First-principles data

compound; case; theory; remark; result
glassy WO3; one He atom, at one cell's bottleneck, centred 3.44 Å from the nearest atom of the undisturbed glass, closest contact He to O 3.43 Å; r²SCAN+rVV10; "not checked against measurements; a learned potential made the glass; its cells are open ones, with large voids; the top is approximate, as no saddle converged"; "activation energy for permeation, from the gas phase to the top of the easiest path through the glass -0.01 eV; activation energy for diffusion, from the most stable site to the top of the easiest path through the glass 0.02 eV; ΔZPE (permeation barrier) 0.01 eV"
borosilicate glass with four B to 15 Si (modelled as Si30B8O72); one triplet O2 molecule, at one cell's bottleneck, in a ring of 6 Si, 2 B and 8 O atoms, centred 2.05 Å from the nearest atom of the undisturbed glass, closest contact O to O 2.43 Å; r²SCAN on r²SCAN+rVV10 geometries; "not checked against measurements; the glass is a bond-switching model; the search can miss sites where the gas takes an electron or reacts"; "activation energy for permeation, from the gas phase to the top of the easiest path through the glass 0.99 eV; activation energy for diffusion, from the most stable site to the top of the easiest path through the glass 1.10 eV"
amorphous MgSiO3; one N2 molecule, at one cell's bottleneck, centred 1.95 Å from the nearest atom of the undisturbed glass, closest contact N to O 2.28 Å; rev-vdW-DF2 on r²SCAN+rVV10 geometries; "not checked against measurements; a learned potential made the glass; bonds of the glass change; a lower path may be missing"; "activation energy for permeation, from the gas phase to the top of the easiest path through the glass 2.80 eV; activation energy for diffusion, from the most stable site to the top of the easiest path through the glass 2.22 eV"
glassy Zr2Al2O7; one Kr atom, at one cell's bottleneck, centred 1.01 Å from the nearest atom of the undisturbed glass, closest contact Kr to O 2.64 Å; rev-vdW-DF2 on r²SCAN+rVV10 geometries; "not checked against measurements; a learned potential made the glass; bonds of the glass change; the gas only turns or shifts at the saddle; the barrier is only a lower bound for its path; a lower path may be missing"; "activation energy for permeation, from the gas phase to the top of the easiest path through the glass 6.34 eV; activation energy for diffusion, from the most stable site to the top of the easiest path through the glass 4.45 eV"
glassy Ga2O3; one triplet O2 molecule, at one cell's bottleneck, centred 2 Å from the nearest atom of the undisturbed glass, closest contact O to Ga 2.14 Å; r²SCAN on r²SCAN+rVV10 geometries; "not checked against measurements; a learned potential made the glass; bonds of the glass change; the search can miss sites where the gas takes an electron or reacts; the gas only turns or shifts at the saddle; a lower path may be missing"; "activation energy for permeation, from the gas phase to the top of the easiest path through the glass 4.01 eV; activation energy for diffusion, from the most stable site to the top of the easiest path through the glass 3.08 eV"
glassy ZrSiO4; one N2 molecule; rev-vdW-DF2 on r²SCAN+rVV10 geometries; "not checked against measurements; a learned potential made the glass; in some cells what the saddle joins is unconfirmed, or the barrier is only a lower bound for its path"; "activation energy for permeation, from the gas phase to the top of the easiest path through the glass (median of 5 cells) 2.32 eV; median diffusion activation energy ED (5 cells, maximum along the most favourable pathway through the glass, measured from the most stable site) 2.18 eV"
glassy TiSi2O6; one CO2 molecule, at one cell's bottleneck, in a ring of 7 Si and 7 O atoms, centred 1.74 Å from the nearest atom of the undisturbed glass, closest contact C to O 2.56 Å; r²SCAN+rVV10; "not checked against measurements; a learned potential made the glass; for the intact gas, which may also react with the glass"; "activation energy for permeation, from the gas phase to the top of the easiest path through the glass 0.81 eV; activation energy for diffusion, from the most stable site to the top of the easiest path through the glass 1.42 eV; ΔZPE (permeation barrier) 0.05 eV"
glassy SnO2; one Ne atom, at one cell's bottleneck, in a ring of 6 Sn and 6 O atoms, centred 1.53 Å from the nearest atom of the undisturbed glass, closest contact Ne to O 2.14 Å; rev-vdW-DF2 on r²SCAN+rVV10 geometries; "not checked against measurements; a learned potential made the glass; bonds of the glass change"; "activation energy for permeation, from the gas phase to the top of the easiest path through the glass 2.57 eV; activation energy for diffusion, from the most stable site to the top of the easiest path through the glass 2.59 eV"
glassy GeSe2; one Ne atom; PBE0-D3(BJ) on r²SCAN+rVV10 geometries; "not checked against measurements; a learned potential made the glass; in some cells the top is approximate, as no saddle converged"; "activation energy for permeation, from the gas phase to the top of the easiest path through the glass (median of 5 cells) 0.39 eV; median diffusion activation energy ED (5 cells, maximum along the most favourable pathway through the glass, measured from the most stable site) 0.47 eV"
glassy La2Si2O7; one He atom, at one cell's bottleneck, in a ring of 3 La, 2 Si and 5 O atoms, centred 1.85 Å from the nearest atom of the undisturbed glass, closest contact He to O 2.20 Å; PBE0-D3(BJ) on r²SCAN+rVV10 geometries; "not checked against measurements; a learned potential made the glass"; "activation energy for permeation, from the gas phase to the top of the easiest path through the glass 0.57 eV; activation energy for diffusion, from the most stable site to the top of the easiest path through the glass 0.53 eV"
SiOₓ (amorphous, x = 1.75, cell formula Si40O70); one triplet O2 molecule; PBE0-D3(BJ) on r²SCAN+rVV10 geometries; "not checked against measurements; the glass is a bond-switching model; the search can miss sites where the gas takes an electron or reacts"; "activation energy for permeation, from the gas phase to the top of the easiest path through the glass (median of 5 cells) 0.91 eV; median diffusion activation energy ED (5 cells, maximum along the most favourable pathway through the glass, measured from the most stable site) 1.15 eV"
glassy Sc2O3; one Ne atom; r²SCAN on r²SCAN+rVV10 geometries; "not checked against measurements; a learned potential made the glass; in some cells one of the path's saddles is unconfirmed, so the barrier may be too low, or a lower path may be missing, or the gas only turns or shifts at the saddle"; "activation energy for permeation, from the gas phase to the top of the easiest path through the glass (median of 5 cells) 2.72 eV; median diffusion activation energy ED (5 cells, maximum along the most favourable pathway through the glass, measured from the most stable site) 1.79 eV"
glassy Y2Si2O7; one He atom, at one cell's bottleneck, in a ring of 3 Y, 1 Si and 4 O atoms, centred 1.77 Å from the nearest atom of the undisturbed glass, closest contact He to O 2.12 Å; rev-vdW-DF2 on r²SCAN+rVV10 geometries; "not checked against measurements; a learned potential made the glass; bonds of the glass change"; "activation energy for permeation, from the gas phase to the top of the easiest path through the glass 1.04 eV; activation energy for diffusion, from the most stable site to the top of the easiest path through the glass 0.97 eV"